Calculated properties

## GaSiSe (P6$_{3}$mc)
r2SCAN+D4 results
volume: 23.2 Å³/atom

## AsTe3 (P321)
r2SCAN+rVV10 results
volume: 42.1 Å³/atom

## Ba2MgH2O2 (I4/mmm)
HSE06 hybrid DFT results
volume: 16.7 Å³/atom

## AgPS (Pnma)
r2SCAN meta-GGA results
volume: 20.8 Å³/atom

## Na$_{4}$Cr$_{5}$O$_{10}$ (C2/m)
r2SCAN+U results
volume: 10.6 Å³/atom

## LaMgBePN4 (P31)
r2SCAN meta-GGA results
volume: 11.3 Å³/atom

## Sr$_{2}$VO$_{3}$N (P2$_{1}$/c)
r2SCAN meta-GGA results
volume: 15.2 Å³/atom

## Cu$_{14}$Ni$_{2}$Te$_{15}$ (Pm)
DFT (PBEsol) results
volume: 21.7 Å³/atom

## Co$_{3}$SeS$_{5}$ (P2$_{1}$)
r2SCAN meta-GGA results
volume: 14.7 Å³/atom

## NdMgAl44Si14 (P4/m)
r2SCAN meta-GGA results
volume: 15.9 Å³/atom

## ThCu$_{5}$ (F$\bar{4}$3m)
r2SCAN meta-GGA results
volume: 15.0 Å³/atom

## Ag$_{2}$MnCrSe$_{4}$ (R3m)
r2SCAN meta-GGA results
volume: 21.5 Å³/atom